Ba2EuCu4O8 [Cmmm]
functional: DFT (r2SCAN)
volume per atom: 14 Å^3/atom